Simulation summary

| formula | symmetry | system | theory | result |
|---|---|---|---|---|
| Zr$_4$FeGa | P4/mcc | neutral C at an interstitial site, 24-atom cell | HSE06 | density of states within about 0.4 eV of the Fermi level 0.784 states/eV per atom |
| Y$_3$IrPdAgIn$_3$ | P3 | - | r2SCAN | density of states within about 0.4 eV of the Fermi level 0.501 states/eV per atom |
| ordered Ta$_{0.5}$Nb$_{0.5}$ | R-3m | - | r²SCAN+SOC | density of states within about 0.4 eV of the Fermi level 0.871 states/eV per atom; energy of mixing from Nb and Ta in the Fd-3m structure -28.65 meV/atom |
| Ti$_2$Mo$_2$Rh | I4/mmm | Mn atom occupying a Mo lattice site, 1 in 10 | HSE06 | density of states within about 0.4 eV of the Fermi level 0.362 states/eV per atom |